First-principles data

Within DFT (LDA), GeO₂ (#164) (remark: doubtful: it includes the strain energy of another functional's geometry) is found to have an energy relative to the rutile phase of 178.5 meV per atom.
α-PbO2-type MgH₂ (relaxed from the Pbcn phase) was studied in DFT (LDA) (remark: doubtful: it includes the strain energy of another functional's geometry), where its energy relative to the rutile phase equals -2.49 meV per atom.
Within GFN1-xTB (tight binding), anatase (TiO₂) is found to have an energy relative to the rutile phase of 69.39 meV per atom.
Within SevenNet-l3i5 (machine-learned potential), β-PtO₂ (#58) is found to have an energy relative to the rutile phase of -22.00 meV per atom.